Calculated properties

compound; symmetry; method; volume [Å3/atom]
BaSiH₂; Pnma; r2SCAN+rVV10; 18